DFT results

[DFT-PBE] GeSi3O8 (Immm), +0.75% biaxial strain in the (001) plane: energy relative to the unstrained structure = 2.193 meV per atom, average in-plane stress (tensile positive) = 5.333 GPa
[PBE+SOC] gallium aluminum oxide GaAlO3 (R32, rhombohedral), (10-10) biaxial strain, ε = -3.6%: energy relative to the unstrained structure = 32.13 meV per atom, average in-plane stress (tensile positive) = -15.74 GPa
[DFT (LDA)] In4Ga2P3Sb3 (Cm, monoclinic), (001) biaxial strain, ε = -1.6%: energy relative to the unstrained structure = 4.349 meV per atom, average in-plane stress (tensile positive) = -1.627 GPa
[MACE-MPA-0 (machine-learned potential)] ReCrO4 (Immm), +2.25% uniaxial strain along [001], other dimensions held: energy relative to the unstrained structure = 5.282 meV per atom, uniaxial stress σ (positive in tension) = 6.530 GPa